DFT results

At the GW (G₀W₀@r2SCAN) level, monoclinic Bi3InSn2Se8 (C2/m) shows a calculated VBM–CBM gap of 0.8 eV.
At the r2SCAN level, monoclinic Mn2RhIr6 (C2/m) shows a first-neighbor distance r(Ir–Ir) of 2.64 Å and a shortest Mn–Rh bond length of 2.68 Å.